Calculated properties

Compound & Symmetry & Theory & Remark & Enthalpy of mixing ΔH$_{mix}$ from the I4/mmm end members Pt$_2$AuCu$_5$ and Pt$_2$AuPd$_5$ [meV/atom] \\
\hline
Pt2AuCu3Pd2 & Fmmm & DFT (PBEsol) & doubtful & 2.363 \\